HSE06 run on InSrBa₂O [No. 123] (remark: without LO-TO splitting) finished: highest Γ-point phonon frequency = 233 cm^-1
GAM run on ZnPtCoTi [No. 216] (remark: not the ground state; without LO-TO splitting) finished: highest Γ-point phonon frequency = 252 cm^-1
PBEsol run on NaK₂P [No. 194] (remark: without LO-TO splitting) finished: highest Γ-point phonon frequency = 184 cm^-1
PET-MAD-S 1.6 (machine-learned potential) run on ordered In₁.₂₅Ga₀.₇₅NAs [No. 160] (remark: without LO-TO splitting) finished: highest Γ-point phonon frequency = 571 cm^-1